1. Mg$_2$PbGeO$_4$ (Cm): rev-vdW-DF2 (remark: doubtful) harmonic mean of the directional hole effective masses 1.528 m0
2. ordered Ge$_{0.1875}$Si$_{0.8125}$ (Pm), +0.75% isotropic strain within the (001) plane: PBE harmonic mean of the directional hole effective masses 0.195 m0, strain energy 1.388 meV atom⁻¹, mean in-plane stress (negative in compression) 1.435 GPa
3. ordered Cd$_{0.25}$Hg$_{0.25}$Zn$_{0.5}$S (P3m1): PBE harmonic mean of the directional hole effective masses 0.309 m0
4. SnSi6Ge7 (R3), -0.8% biaxial strain in the (0001) plane: PBEsol (remark: doubtful: the result may have an error that comes from the set-up or the analysis) harmonic mean of the directional hole effective masses 0.138 m0
5. ScGaO$_3$ (scandium gallium oxide) (Pm$\bar{3}$m): r2SCAN harmonic mean of the directional hole effective masses 0.710 m0, polycrystalline shear modulus in the Voigt-Reuss-Hill approximation 101.0 GPa, Hill-averaged Young's modulus 261.0 GPa, elastic constant C$_{11}$ 392.1 GPa, elastic constant C$_{12}$ 117.5 GPa
6. GeSe$_2$ (P6$_2$22): r²SCAN+rVV10 harmonic mean of the directional hole effective masses 0.231 m0
7. ordered Al$_{1.5}$Ga$_{0.5}$O$_3$ (Cm), -4.5% isotropic strain within the (010) plane: PBEsol (remark: doubtful) harmonic mean of the directional hole effective masses 4.451 m0
8. YIn$_2$N$_3$ (yttrium indium nitride) (P$\bar{3}$m1): PBE (remark: doubtful) harmonic mean of the directional hole effective masses 0.644 m0
9. InAlO3 (P63/mmc), +0.75% biaxial strain in the (0001) plane: LAK harmonic mean of the directional hole effective masses 1.501 m0, strain energy 0.950 meV atom⁻¹, mean in-plane stress (negative in compression) 2.377 GPa
10. m-ZrO$_2$: PBE (remark: doubtful) harmonic mean of the directional hole effective masses 2.574 m0
11. Hf$_3$Si$_3$N$_8$ (Imm2), under 16 GPa: PBEsol (remark: doubtful) harmonic mean of the directional hole effective masses 2.824 m0
12. Cd$_6$SSe$_2$Te$_3$ (P3m1): r2SCAN harmonic mean of the directional hole effective masses 0.252 m0
13. MgSnSiO$_5$ (Amm2), ε_[001] = +0.8%, uniaxial: PBE (remark: doubtful) harmonic mean of the directional hole effective masses 2.815 m0
14. cubic perovskite CaHfO$_3$ (Pm$\bar{3}$m): PBE (remark: doubtful) harmonic mean of the directional hole effective masses 1.306 m0
15. baddeleyite-type HfO$_2$, ε$_{biax}$ = -4.5% in the (010) plane, all other strains zero: PBE harmonic mean of the directional hole effective masses 1.074 m0, mean in-plane stress (negative in compression) -18.34 GPa
16. YSc$_2$In$_2$N$_5$ (yttrium scandium indium nitride) (R3m), ε_[11$\bar{2}$0] = +1.5%, uniaxial: r2SCAN harmonic mean of the directional hole effective masses 0.430 m0